{"compound": "MoCu3 intermetallic", "space_group": "Pmm2", "method": "r²SCAN", "calculated E_gap [eV]": 0.0}
{"compound": "InGaSSe2", "space_group": "Cc", "system": "biaxial ε∥ = -1.5%, (010) plane", "method": "r2SCAN+D3(BJ)", "elastic strain energy [meV/atom]": 2.820, "mean in-plane normal stress in the tension-positive convention [GPa]": -1.201}
{"compound": "AgZn3InS5", "space_group": "P1", "system": "at 4 GPa", "method": "r²SCAN", "longest In–X distance (X = first-shell neighbor) [Å]": 2.476, "volume strain εV [%]": -4.966}
{"compound": "In4BAsP2Sb2", "space_group": "Cm", "method": "GGA-PBEsol", "bulk modulus B [GPa]": 61}
{"compound": "MgRuO4F", "space_group": "C2/m", "method": "GGA-PBEsol", "remark": "doubtful", "unit-cell edge length a [Å]": 8.386}
{"compound": "Mg2ZrGeN4", "space_group": "Pmn2_1", "method": "PET-OMat-S (machine-learned potential)", "ΔHf [eV/atom]": -0.9}
{"compound": "BaTiP2S8", "space_group": "P-3", "method": "WC", "remark": "doubtful: it includes the strain energy of another functional's geometry", "ΔHf [eV/atom]": -0.8}
{"compound": "CsH2I", "space_group": "Pmmn", "system": "biaxial ε∥ = +1.6%, (001) plane", "method": "evGW@r2SCAN", "calculated min. direct gap [eV]": 7.963}
{"compound": "lithium zinc arsenide Li4ZnAs2", "space_group": "R-3m", "method": "GGA-PBEsol", "calculated E_gap [eV]": 0.6}
{"compound": "VMnGa2 intermetallic", "space_group": "F-43m", "method": "r²SCAN", "remark": "doubtful: a missing or small moment may come from starting with too little spin, or none", "mean atomic volume [Å³ per atom]": 13}
{"compound": "MnCo2In intermetallic", "space_group": "Fm-3m", "method": "GGA-PBEsol", "net magnetization [Bohr magnetons per atom]": 1.1}
{"compound": "bismuth aluminum oxide BiAlO3", "space_group": "Cm", "method": "HSE", "calculated E_gap [eV]": 3.3}
{"compound": "Hg2Cd4S3Se3", "space_group": "P3m1", "method": "Stillinger-Weber (force field)", "lowest optical phonon frequency at Γ (imaginary shown as negative) [cm^-1]": 31.29}
{"compound": "PtPdTe3S", "space_group": "P3m1", "method": "rev-vdW-DF2", "lowest optical phonon frequency at Γ (imaginary shown as negative) [cm^-1]": 38.62}
{"compound": "ScTiZn", "space_group": "P4/nmm", "method": "GGA-PBEsol", "basal-plane resistivity scaling figure of merit (ρ0λ) [10⁻¹⁶ Ω m²]": 12.06, "ρ0 × λ (∥ c) [10⁻¹⁶ Ω m²]": 35.38, "VRH Poisson's ratio": 0.281, "longitudinal wave velocity of the polycrystalline aggregate [km/s]": 5.568, "polycrystalline shear wave velocity [km/s]": 3.071, "Debye temperature (elastic) [K]": 390.8}
{"compound": "Sr2CdI6", "space_group": "P-31m", "system": "at 4.5 GPa", "method": "r2SCAN+D3(BJ)", "remark": "without LO-TO splitting", "highest-frequency Γ mode without LO–TO splitting [cm^-1]": 172}